GGA-PBE gives ordered NiGe0.5Si0.5(110) (space group No. 25) (film thickness 6.9 Å) a γ_surf of 0.79 J/m^2.

SevenNet-0 (machine-learned potential) predicts that Al1 C1 In1 O1 (space group No. 156) (remark: doubtful: the cell and its end members may not have kept one structure) has a mixing energy relative to In2CO and Al2CO in the P3m1 structure of 192.2 meV/atom.

PET-OMAD-S (machine-learned potential) gives C1 Si1 Ti2(100) (space group No. 44) (film thickness 7.3 Å) a γ_surf of 2.34 J/m^2.

MACE-MPA-0 (machine-learned potential) gives O2 S1 Te1 Zr2 (space group No. 4) a bulk modulus of 113 GPa.